Formula	Symmetry	Method	Remark	Energy of mixing from Au3Sn2Sb2 and Ag3Sn2Sb2 in the C2/m structure [meV/atom]
AgAu5Sn4Sb4	P-1	GGA-PBEsol	doubtful: a label or description may not fit the structure that was computed	-5.915